Computed values

When Ca2Au2AsP (space group Cm) is calculated with TM, the calculated band gap E_g is 0.00 eV. We ran MVS on AgNiP (space group I4/mmm) and found that its calculated band gap E_g is 0.00 eV. When TiNbFe (space group Imma) is calculated with HISS, the calculated band gap E_g is 0.00 eV. We ran HSE12s on δ′-Ti2N (space group I41/amd) and found that its calculated band gap E_g is 0.00 eV.